First-principles data

## ScB3N4 (space group P-43m)
PBEsol results
remark: doubtful
directionally averaged linear coefficient of thermal expansion (CTE) at room temperature: 4.322 ×10⁻⁶ K⁻¹
Grüneisen γ(300 K): 1.207

## TaNbMoSi6 (space group P2)
rev-vdW-DF2 results
theoretical E_gap: 0.0 eV

## copper(II) oxide (space group P3m1)
r2SCAN results
lowest optical phonon frequency at Γ (imaginary shown as negative): 37.93 cm-1

## CaZrGeO5 (space group C2/c)
rigid-ion Morse (force field) results
mean atomic volume: 14 A^3/atom

## BaSrAuP (space group F-43m)
LDA results
theoretical lowest direct bandgap: 0.731 eV

## LiYS2 (space group I4_1/amd), -0.8% biaxial strain in the (001) plane
LDA results
strain energy: 1.604 meV per atom
⟨σ∥⟩ (tension positive): -1.617 GPa

## RhCu2Al (space group P4/mmm)
PET-OMAD-S (machine-learned potential) results
remark: without LO-TO splitting
top zone-centre optical mode: 305 cm-1

## Ag3Ga (space group Pm-3m)
HSE12 results
remark: doubtful: the k-mesh, or the interpolation on it, may be too coarse
density of states N(E) averaged over approximately EF ± 0.2 eV: 0.253 states/eV per atom
mean Fermi velocity ⟨vF⟩: 13.52 10⁵ m/s

## Au7Cu (space group Fm-3m)
SG4 results
density of states N(E) averaged over approximately EF ± 0.2 eV: 0.314 states/eV per atom

## indium(III) phosphide (space group P4_2/mnm)
HSE06 results
theoretical E_gap: 1.5 eV
lab value: InP (cubic, F-43m): band gap 1.34 eV (293 K)

## LuSi2NbO8 (space group I-4)
PET-OMat-S+D3(BJ) (machine-learned potential) results
lowest optical phonon frequency at Γ (imaginary shown as negative): 154.0 cm-1
κl,avg (300 K): 9.709 W/m·K
κph(300 K) perpendicular to the c axis: 11.73 W/m·K
lattice thermal conductivity parallel to c (300 K): 5.673 W/m·K
Tr(κL)/3 at room temperature with zero isotopic mass variance: 9.721 W/m·K

## YGa2Ge2 (space group I4/mmm)
PBEsol results
ρ0 × λ (∥ c): 36.89 10⁻¹⁶ Ω m²

## NbNi2Si2 (space group I4/mmm)
PBEsol results
mean atomic volume: 13 A^3/atom

## ordered In0.25Al0.75As0.5Sb0.5 (space group R3m)
PBEsol results
formation enthalpy: -0.2 eV per atom

## EuZn3In (space group I4mm)
HSE06 results
theoretical E_gap: 0.0 eV

## Hf2RhAg3 (space group P4mm)
r2SCAN+rVV10 results
remark: doubtful: it includes the strain energy of another functional's geometry
formation enthalpy: -0.3 eV per atom

## Ca3Fe2PbO9 (space group P-3m1), on the lattice of Ba3Fe2PbO9
HSE12s results
theoretical E_gap: 0.0 eV

## SnSi4 (space group C2/m)
LDA results
mean atomic volume: 22 A^3/atom

## Na2PbSnCl6 (space group R3)
B3LYP+SOC results
lowest optical phonon frequency at Γ (imaginary shown as negative): 47.08 cm-1

## Pb3SnS4 (space group P4/mmm)
PET-OMat-S (machine-learned potential) results
lowest optical phonon frequency at Γ (imaginary shown as negative): -81.14 cm-1

## AlCuN (space group P4/nmm), at 12 GPa
PBEsol results
remark: without LO-TO splitting
top zone-centre optical mode: 683 cm-1

## KNaCu2Se2 (space group P-3m1)
HISS results
theoretical E_gap: 1.7 eV

## TaNb3Mo3Al (space group R3)
LDA results
theoretical E_gap: 0.0 eV

## CuAg3In2 (space group P1)
r2SCAN results
mean atomic volume: 18 A^3/atom